Computed values

Formula, Space group, Case, Functional, Remark, Result
S vacancy near the interface of amorphous SiO₂ on monolayer MoS₂, -, "1.5 Å deep in single-layer MoS₂ (interface 2), Mo-coordinated site, CN = 3", HSE06+D3(BJ), one site in one model; one charge is only metastable; a nearby site is lower; the defect moves or rebonds away from this site; includes a wider rearrangement of the stack; not converged with the cell's size; a broken-symmetry spin state; this method missed its lab check, "total mass-weighted displacement, -1/-2 19.5 amu^½ Å"
V_Mo near the h-BN/1L-MoS₂ interface, -, "3.1 Å deep in single-layer MoS₂ (interface 2), S-coordinated site, CN = 6", HSE06+D3(BJ), one site in one model; includes a wider rearrangement of the stack; the carrier is trapped on other atoms nearby; not converged with the cell's size; a broken-symmetry spin state; this method missed its lab check, "total mass-weighted displacement, 0/-1 0.7 amu^½ Å"
diamond cubic Si, -, "C at a substitutional site next to the Fe interstitial, spin magnetic moments of 3 and 2 μB in charge states +1 and 0, respectively, metastable in charge state 0", DD-r2SCAN, the pair isn't bound at some charges, offset ΔQ of the potential energy curve minima for charge states +1 and 0 1.41 amu^½ Å; maximum atomic displacement between charge states +1 and 0 0.08 Å
ordered Hf₀.₅Zr₀.₅O₂, "Pc, no. 7", "S substitutional on O, O position, neighbour shell 2 Hf + 2 Zr averaging 2.19 Å, spin moment 0 μB at q = +4, 1 μB at q = +3, metastable at q = +3", r2SCAN, it has rearranged away from the named sites; one charge is never the lowest (negative U), offset ΔQ of the potential energy curve minima for charge states +4 and +3 5.37 amu^½ Å; maximum atomic displacement between charge states +4 and +3 0.65 Å
β-Si₃N₄, "P6₃/m, no. 176", "C substitutional on N next to a N vacancy, at N sites with 3 Si neighbors (average 1.74 Å) and 3 Si neighbors (average 1.74 Å), spin moment 1 μB in the -1 charge state and 0 μB in the -2 charge state, with the -1 charge state in a metastable structure", HSE06, the pair isn't bound at some charges, offset ΔQ of the potential energy curve minima for charge states -1 and -2 1.69 amu^½ Å; maximum atomic displacement between charge states -1 and -2 0.22 Å
rutile SnO₂, -, "Zn substitutional on Sn, total magnetization (μB): 1 for q = -1, 0 for q = -2", DD-r2SCAN, -, offset ΔQ of the potential energy curve minima for charge states -1 and -2 3.30 amu^½ Å; maximum atomic displacement between charge states -1 and -2 0.17 Å
sinoite (Si₂N₂O), -, "Sb substitutional on Si, spin magnetic moments of 1 and 0 μB in charge states -2 and -3, respectively, metastable in charge state -2", r2SCAN, one charge is never the lowest (negative U); the same atoms are lower as another defect, offset ΔQ of the potential energy curve minima for charge states -2 and -3 3.05 amu^½ Å; maximum atomic displacement between charge states -2 and -3 0.46 Å
Ga vacancy near the SiO₂/GaN(11̄00) interface, -, "6.2 Å deep in GaN, measured from interface 2, 4-fold coordinated by N", HSE06, one site in one model; the defect moves or rebonds away from this site; this method missed its lab check; includes rebonding, "total mass-weighted displacement, +2/0 11.9 amu^½ Å"